Crystal  Space group  System  Theory  Remark  Result
silver in place of an tantalum atom in amorphous TaC  -  mean over sites  DFT (r2SCAN)  not checked against measurements; a learned potential made the glass; some hops differ from the host atom's; only 1 site gave a value; sites were chosen for an easy hop of the host's atom  vacancy-hop activation energy relative to Ta self-diffusion (migration barrier difference minus binding energy) -0.27 eV
the reaction Co(iPr-amd)2* → Co(iPr-amd)* + iPr-amd* on Si-terminated CoSi2(111) precovered with 2.0 N(CH3)2 per nm²  -  1.49 nm² cell, iPr-amd: N,N'-diisopropylacetamidinate  rev-vdW-DF2  this method missed its lab check on clean surfaces' barriers; a lower path may have been missed; only an estimate, as no saddle converged  activation barrier relative to the adsorbed reactant 0.64 eV; energy of the activated complex relative to the reactant in the gas phase -0.73 eV
(0001) face of wurtzite-structure ZnO after hydroxylation, carrying 5.6 OH bridges per nm²  -  O atom (bonded to H and C, and to Zn of the surface; accepting an H bond from O, donating an H bond to O) of intact adsorbed acetylacetone (enol), coverage 0.92 per nm²  r2SCAN ΔSCF on r2SCAN+rVV10 geometries  the slab has an unscreened polarization field; the slab's own field lowers the top's lines by roughly 0.2 eV against the substrate's; at best metastable, as a reacted form is lower; a bond of the surface opens  O 1s BE (vs. E_vac of the adsorbate-free surface, one-point calibration to experiment) 535.53 eV; ΔEB(O 1s) relative to the substrate line 2.26 eV; O 1s initial-state shift vs. the substrate line 1.16 eV
originally adsorbate-free Si(100) with buckled dimer rows in p(2×2) order, with 3.4 S nm⁻² added by adsorption  -  reaction S(g) → S(surface), 1.18 nm² cell  rev-vdW-DF2//r2SCAN+rVV10  r2SCAN+rVV10 missed its lab check on metals; a rebuilt layer, which a real surface needn't reach  avg. reaction energy, zero to current coverage -4.81 eV
monoclinic ZrO2  P21/c  Pd migration by the interstitial mechanism, path: the lowest for long-range travel within one plane, charge +2  hybrid DFT (HSE06)  not checked against measurements  migration barrier Em 3.54 eV; pressure derivative of the migration barrier, dE_m/dP 10.4 Å³; ∂Em/∂ε_biax in the (001) plane, tensile strain positive 199 meV/%; strain derivative of the migration barrier for uniaxial stress along [100] (tensile strain positive) -23 meV/%
rhombohedral lanthanum aluminate  -  Ti interstitial  hybrid DFT (HSE06)  a lower state may be missing; less sure for a partly filled d or f shell; r2SCAN misplaces the host's 4f levels; the host's gap may be too narrow; this method missed its lab check  (+/0) CTL below the CBM 0.46 eV
reaction HfH(cyclo[CCHCHCHCH])(Cp)* → Hf(cyclo[CCHCHCHCH])(Cp)* + H* on Hf/N-terminated HfN(100)  -  -  rev-vdW-DF2  this method missed its lab check  activation barrier relative to the adsorbed reactant 1.23 eV
ordered Ga0.125Al0.875N  Cm  Nb on the Ga site, an ordered alloy  hybrid DFT (HSE06)  -  shortest Nb–N bond length, q = -1 2.08 Å; Δr(Nb) from the lattice site, q = -1 0.18 Å
P42/nmc-phase Hf0.5Zr0.5O2 whose cation sites are 6.25% Al and whose anion sites are 3.12% F  -  stress-free, one quasi-random Hf15Zr15Al2O62F2 cell  r2SCAN+rVV10  not checked against measurements  average ion-clamped dielectric constant ε∞ 4.76
rutile tin dioxide  -  complex formed by N on the O site and Al on the Sn site, charge +4, C1 symmetry, local vibrational mode: the 5th highest of 6 found about its light atoms  DFT (r2SCAN)  the defect has a further local mode, which wasn't calculated; may lie within the host's longitudinal optical band  fraction of the mode's kinetic energy on an O atom 1.77 Å from the defect's Al (larger fraction of 2 such atoms) 0.35; fraction of the mode's kinetic energy localized on the defect's Al atom 0.25; mode kinetic energy fraction on O at 1.77 Å from the defect Al atom (lower value of 2 such neighbors) 0.21; angle of the mode eigenvector to the crystallographic c axis at the defect's aluminum atom 3 deg
a-SiO2 (4.1 OH/nm²)  -  band of the bend of OH bonded to Si (the highest in wavenumber of 3 such; one mode per cell) at the reacting site before the step O-H* + O-Hf(OH)3* → (O)2Hf(OH)2* + H2O (earlier: HfCl4 binds at O-H and loses Cl as HCl, then H2O replaces the grafted group's Cl with OH, releasing HCl (three times)), 1.5 nm² cell  DFT (PBEsol)  not checked against measurements; one small patch, and a learned potential made the glass; rough, from few k-points  absolute IR intensity A per cell (E ∥ surface, both directions summed) 39 km/mol
Pd2Si  P-62m  Fe2P-type structure, in tension along [0001], other stresses relaxed  DFT (r2SCAN)  -  transverse strain perpendicular to the loading direction and to [2-1-10] at 1% tensile strain -0.4 %; transverse strain perpendicular to the loading direction and to [2-1-10] at 2.5% tensile strain -0.9 %; transverse strain perpendicular to the loading direction and to [2-1-10] at 5% tensile strain -1.8 %; transverse strain perpendicular to the loading direction and to [2-1-10] at 7.5% tensile strain -2.6 %; transverse strain perpendicular to the loading direction and to [2-1-10] at 10% tensile strain -3.3 %
L12 Al3Sc Σ5 (310)[001] STGB containing Ta substituted for Al  -  0.95 solute atoms per nm²  PBEsol + Landauer transport  the same calculation in r2SCAN missed its lab check on pure metals' clean boundaries; may not be converged  increase in resistance-area product over the clean boundary 0.12 fΩ m²; specific resistance (resistance × area) 1.88 fΩ m²; mean electron reflection probability 52.2 %; Landauer–Büttiker conductance per unit area 0.2777 ×10¹⁵ S/m²
tungsten substituting for aluminum at the coincidence interface between Al-terminated θ-CuAl2(001) and O-terminated α-quartz SiO2(0001)  -  substituting on the most open Al site, one solute atom per 1.08 nm², matched at 3:5 surface cells, rotated by 15°, SiO2 strained by 3.5% and -0.4%  DFT (r2SCAN)  not checked against measurements; an idealized interface, with no sites tried inside the SiO2; the partner has distorted  segregation energy from substitutional solution in the CuAl2 bulk (negative when the solute is bound) 0.55 eV
3R-molybdenum disulfide  -  Be on the Mo site  hybrid DFT (HSE06)  a charge may not be stable; a lower state may be missing; a further charge may be stable  lower limit of the stable charge states -2 e
Si vacancy near the interface of nitrided SiO2 on the polar faces of 4H-SiC  -  1.3 Å into the 4H-SiC from interface 2, the C face, (000-1), of 4H-SiC against nitrided SiO2, at a site bonded to 2 C + 2 N  HISS  one site in one model; includes a wider rearrangement of the stack; the same calculation in HSE06 missed its lab check  effective electron correlation energy, U_eff, of the defect in charge state -1 1.02 eV; effective electron correlation energy, U_eff, of the defect in charge state -2 0.20 eV; effective electron correlation energy, U_eff, of the defect in charge state -3 1.07 eV
reaction Co(iPr-amd)2(g) + CH3CH2OH(g) → Co(s) + 2 HiPr-amd(g) + CH3CHO(g)  -  HiPr-amd: N,N'-diisopropylacetamidine, iPr-amd: N,N'-diisopropylacetamidinate  rev-vdW-DF2  this method missed its lab check, putting depositions too far uphill  reaction energy from total electronic energies -0.99 eV; ΔG_rxn (200 °C, each gas at 1 bar) -2.05 eV; ΔG_rxn (300 °C, each gas at 1 bar) -2.25 eV; ΔG_rxn (400 °C, each gas at 1 bar) -2.45 eV
ruthenium dioxide  P42/mnm  C bound to the O vacancy, C next to 3 Ru  PBEsol on rescaled r2SCAN geometries  not checked against measurements; run without spin, though r2SCAN would give the crystal moments  interstitial C–vacancy binding energy without zero-point correction (positive = attractive) 3.08 eV; trapping energy of interstitial carbon at the vacancy (positive if trapping is favourable, including r2SCAN zero-point energy) 3.16 eV
Mo5Si3 film grown by thermal ALD from sequential MoF6 and Si3H8 exposures, in that order, on Si-terminated Mo5Si3(110)  -  doses: 10 Pa for 2 s then 100 Pa for 10 s, with 5 s purges  a mean-field microkinetic model on r2SCAN+rVV10//rev-vdW-DF2 (worse than guessing on published processes)  this model missed its lab check; some by-products' volatility is assumed; saturation is unsure, as dense layers rebuild the surface; no growth of Mo5Si3; that may be false, as this functional puts deposition too far uphill; the amount may depend on the film's assumed reach  net growth per cycle of molybdenum at a deposition temperature of 200 °C 0.00 atoms/nm²; net growth per cycle of silicon at a deposition temperature of 200 °C 0.00 atoms/nm²
dissociation of adsorbed BH3 into adsorbed BH2 and H on Br-precovered Mo(321) (7.2 Br atoms per nm²)  -  1.11 nm² cell  rev-vdW-DF2  -  TS B···H distance (bond cleavage) 1.76 Å; magnitude of the imaginary vibrational wavenumber at the saddle point, slab kept rigid 486 cm⁻¹; total net Bader charge of the adsorbed species in the TS geometry -0.86 e; ΔE_ZPE‡ for the forward reaction -0.05 eV
molybdenum phosphide  P-6m2  Hf on the Mo site, rich limits set by the pure elements or spontaneous vacancies, ignoring other compounds  DFT (r2SCAN)  not checked against measurements  dissolution energy of Hf from bulk Hf (Mo-rich) -0.65 eV; dissolution energy of Hf from bulk Hf (P-rich) -2.06 eV
polar orthorhombic (Pca21) ZrO2 with La on 6.25% of the cation sites and Mo on 3.12% of the cation sites  -  stress-free, one quasi-random Zr29La2MoO64 cell, uniform polarization reversal with oxygen crossing the cation planes, through Pbcm  DFT (r2SCAN)  the same calculation in r2SCAN+rVV10 missed its lab check; real films switch at far lower fields  intrinsic coercive field from max. dE/dP along the path, forward switching 14.2 MV/cm; backward intrinsic coercive field (maximum-slope estimate from the switching path) 14.1 MV/cm
clean anatase TiO2(101) surface  -  C atom (bonded to 3 H and C; one of 4 alike) of intact adsorbed SiH3(NiPr2), coverage 0.86 per nm²  PBEsol ΔSCF on r2SCAN+rVV10 geometries  its lab check passed, but had no case like this  C 1s BE (vs. E_vac of the adsorbate-free surface, one-point calibration to experiment) 290.09 eV
ordered Hf0.5Zr0.5O2  Pc  complex formed by Ti on the Hf site and Al on the Hf site, polar orthorhombic phase, Hf and Zr in alternate (001) planes, charge -1, atom: Al with 6 O at 1.89 to 2.15 Å, part of the defect  PBEsol ΔSCF on r2SCAN geometries  such values missed their lab check, which had only other elements  Al 2p core-level shift with respect to Al_Hf in the -1 charge state -0.12 eV